First-principles data

[r2SCAN meta-GGA] BaSrScO4 (space group I4mm): log moment slope with log volume = 0.33, hydrostatic bulk modulus = 100 GPa
[r2SCAN+rVV10 shifted to the HSE06 gap] Fe(SCN)2 (space group C2/m): onset of direct absorption at 1 per μm = 2.97 eV, calculated onset above band gap = 0.05 eV, onset of direct absorption at 10 per μm = 3.25 eV, direct absorption at 589 nm = 0.00 per μm, efficiency of an ideal solar cell 0.5 μm thick by direct absorption = 4.4 %